r²SCAN+rVV10 predicts that a surface Mo atom (bonded to 10 Mo, and to F of the adsorbate; 0.1 Å above the adsorbate-free surface's top heavy atom; one of 3 alike) beside intact adsorbed HfF4 on clean (110) surface of molybdenum (coverage 0.89 per nm²) has a min. Mo-Mo bond distance of 2.68 Å, a maximum Mo–Mo bond length of 3.20 Å and a Mo–F bond length to the adsorbate of 2.19 Å.